Computed values

Calculations on Bi substituting for Sn in cotunnite-type SnCl2 (space group Pnma) (25% Bi) with r2SCAN+rVV10 yield a cell parameter a of 7.662 angstrom, a unit cell dimension b of 4.595 angstrom, a lattice parameter c of 9.234 angstrom, an average distance from the dopant site to its 7 nearest neighbors of 3.049 angstrom and a volume change per atom of 3.963 %.
Calculations on Hf substituting for Zr (next to 1 N) in Zr2Nb2CN (space group P4mm) (12.5% Hf) with r²SCAN yield a cell parameter a of 3.155 angstrom, a lattice parameter c of 9.119 angstrom, a mean distance between the dopant and the closest atom of 2.235 angstrom and a volume change per atom of -0.216 %.
With r²SCAN, we obtain for a Bi atom occupying a S lattice site (Bi_S) (next to 1 Li) in Li2ThTl2S4 (space group #12) (1 out of 16) a cell parameter a of 15.09 angstrom, a unit cell dimension b of 4.230 angstrom, a lattice parameter c of 7.511 angstrom, a mean distance between the dopant and the closest atom of 3.002 angstrom and a volume change per atom of 2.378 %.
With r²SCAN, we obtain for Zn substituting for Cu in Cu2CrGaO4 (space group C2/m) (1 in 8) a cell parameter a of 5.118 angstrom, a unit cell dimension b of 2.981 angstrom, a lattice parameter c of 11.48 angstrom, an average distance from the dopant site to its 2 nearest neighbors of 1.958 angstrom and a volume change per atom of 0.874 %.
Calculations on an Ir atom occupying a Pd lattice site (Ir_Pd) in L12 Pd3Sn (1 out of 24) with r²SCAN yield a cell parameter a of 4.000 angstrom, an average distance from the dopant site to its 12 nearest neighbors of 2.819 angstrom and a volume change per atom of -0.170 %.
With r²SCAN, we obtain for TiRh2Al8 (space group Immm) a cell parameter a of 3.911 angstrom, a unit cell dimension b of 7.531 angstrom and a lattice parameter c of 11.43 angstrom.
With r²SCAN, we obtain for CaMg4Ir (space group #51) a cell parameter a of 8.683 angstrom, a unit cell dimension b of 4.247 angstrom and a lattice parameter c of 7.507 angstrom.
With PBEsol, we obtain for an Er atom occupying a Nb lattice site (Er_Nb) in wolframite-type ScNbO4 (1 out of 4) a cell parameter a of 4.853 angstrom, a unit cell dimension b of 5.682 angstrom, a lattice parameter c of 5.134 angstrom, an average distance from the dopant site to its 6 nearest neighbors of 2.137 angstrom and a volume change per atom of 2.510 %.